Calculated properties

Calculations on HfZr2SnO8 (C222, orthorhombic) (using the HfZr2TiO8 cell parameters) with r²SCAN yield a mean nearest-neighbour distance of 2.031 angstrom and an average nearest-neighbor distance at the 6-coordinate Sn site of 2.041 angstrom.

Calculations on ordered Cd0.5Hg0.5S0.5Te0.25Se0.25 (Pm, monoclinic) (under uniaxial strain of +2.4% in the [001] direction, other dimensions fixed) with PBE yield a mean nearest-neighbour distance of 2.659 angstrom, a distance from selenium to the closest atom in its first coordination shell of 2.705 angstrom and a maximum first-shell bond length around selenium of 2.769 angstrom.

With r²SCAN, we obtain for stannite Cu2ZnGeSe4 (I-42m) (on the lattice of Cu2ZnSnSe4) a mean nearest-neighbour distance of 2.456 angstrom and an average nearest-neighbor distance at the 4-coordinate Ge site of 2.453 angstrom.

Calculations on ordered NbAs0.5P0.5 (Imm2, orthorhombic) (strained +1.5% in shear between [010] and [100]) with PBEsol yield a mean nearest-neighbour distance of 2.533 angstrom, a distance from arsenic to the closest atom in its first coordination shell of 2.571 angstrom and a maximum first-shell bond length around arsenic of 2.604 angstrom.